First-principles data

Compound  Space group  System  Functional  Remark  WF [eV]
RuIr3Co  -  (001) film, about 10 Å thick (on the ordered crystal's own axes), with Cu for the outermost Ir  DFT-r2SCAN  doubtful  4.7
VScO3  R-3  (11-20) face, 7.7 Å thick  DFT-r2SCAN  -  3.7
BaMg3  Fm-3m  (110) surface, 11.0 Å film  DFT-HSE06  -  2.4
Ni2MnW  I4/mmm  (100) face, 3.5 Å thick  DFT-PBEsol  -  4.6
InNbZr2  -  film with its surfaces parallel to the (110) planes, roughly 12 Å in thickness, outermost In sites occupied by Sn  DFT-PBEsol  -  4.3
MoWNb  C2/m  (110) face, 7.8 Å thick  WC  -  4.1
Zr7Hf2  P-62m  (10-10) face, 22.4 Å thick  r2SCAN+SOC  -  4.2
CaNi2Cu4  I4/mmm  (101) surface, 7.6 Å film  vdW-DF-cx  -  4.5
InAgPdRh  F-43m  (110) face, 6.7 Å thick  r2SCAN-L  -  4.6
Sc2Bi2Sb2Te9  -  neutral Sb-on-Te antisite (site 8 of 9) in a sheet, 30-atom cell  DFT-r2SCAN  doubtful  5.4
CuPd2Sc  I4/mmm  (100) face, 8.0 Å thick  DFT-r2SCAN  -  4.0
Sc2NiCu6  C2/m  (001) surface, 11.2 Å film  DFT-HSE06  -  3.4
CoRh2  -  film with its surfaces parallel to the (0001) planes, thickness ≈ 13 Å, indexed as {111} in the underlying cubic cell, Ru substituted for the outermost Rh  DFT (LDA)  -  5.6
CoIr2  I4/mmm  (001) face, 10.9 Å thick  DFT-HSE06  -  5.2
Al4Ni2HfY  Amm2  (010) face, 6.1 Å thick  r2SCAN+rVV10  -  4.2
GaCuY2  P4/mmm  (110) face, 4.9 Å thick  mBEEF  -  3.3
In3Hf2Mg  P4/mmm  (110) face, 6.6 Å thick  vdW-DF3-opt1  -  4.1
Pd2ZrMg  Fm-3m  (110) face, 9.2 Å thick  DFT-HSE06  -  3.9
IrSn2  Fm-3m  (311) surface, 9.6 Å film  WC  -  4.6
YMg5  R32  (10-10) face, 9.6 Å thick  DFT-HSE06  -  3.3
BiMoTi4  C2/m  (010) face, 6.8 Å thick  DFT-PBEsol  -  3.5
AgAuMg2Ba  I4mm  (100) face, 4.5 Å thick  DFT-HSE06  -  2.9
NbRhNi2  Pmmn  (001) surface, 9.2 Å film  DFT-r2SCAN  -  4.6
Sc5HfN6  C2/m  (010) surface, 9.5 Å film  DFT-PBEsol  -  2.5
Zr2Sc2N3  -  film with its surfaces parallel to the (001) planes, thickness ≈ 11 Å, indices referred to the ordered cell, Ti substituted for the outermost Zr  DFT-r2SCAN  -  3.4
Ti4RuAg  P4/mmm  (110) surface, 8.5 Å film  DFT-PBEsol  -  4.2
AlInScN3  C2/c  (010) face, 9.3 Å thick  DFT-PBEsol  doubtful  4.8
In2AuPd  -  film with its surfaces parallel to the (110) planes, roughly 12 Å in thickness, outermost In sites occupied by Sb  DFT-PBEsol  -  4.3
FeCaO2Cl  C2/m  (100) face, 18.7 Å thick  DFT-PBEsol  not the ground state  4.9
Sn5Pt2  -  film with its surfaces parallel to the (10-11) planes, roughly 8 Å in thickness, outermost Sn sites occupied by Pb  DFT-PBEsol  -  4.0
VTaN  P3m1  (11-20) face, 4.5 Å thick  optPBE-vdW  -  3.9
LiYCu2P2  P-3m1  (10-10) surface, 13.6 Å film  optB88-vdW  -  4.5